Computed values

| Formula | Symmetry | measured | Method | Result |
|---|---|---|---|---|
| ordered Mg₄.₇₅Zn₅.₂₅AlSi₁₀P₂₁ | C2 | - | LAK | crystal density 2.76 g cm⁻³; E_compound − E_competing phases 24 meV/atom |
| defect chalcopyrite cadmium aluminum selenide | I4̄ | density = 4.54 g/cm³ (defect chalcopyrite) | r²SCAN | crystal density 4.40 g cm⁻³; E_compound − E_competing phases -24 meV/atom; cohesive energy per atom 3.60 eV/atom |
| sodium niobium antimonide NaNbSb | P4/nmm | - | r²SCAN+rVV10 | crystal density 5.61 g cm⁻³; E_compound − E_competing phases 121 meV/atom; cohesive energy per atom 3.91 eV/atom; density of states at the Fermi level 0.60 per eV per atom |
| mercury selenide | Pnma | HgSe (sphalerite, F-43m): density = 8.25 g/cm³ | rev-vdW-DF2 | crystal density 8.44 g cm⁻³; E_compound − E_competing phases 43 meV/atom |